Q: What does DFT (PBE) give for GaSbSe3 (space group Immm, #71)?
A: The ρ is 5.806 g/cm³, the mean nearest-neighbor separation is 2.738 angstrom, the unit cell dimension a is 3.935 angstrom, the b lattice parameter is 5.715 angstrom, the lattice parameter c is 21.79 angstrom and the mean Ga-site bond distance (CN = 6) is 2.781 angstrom.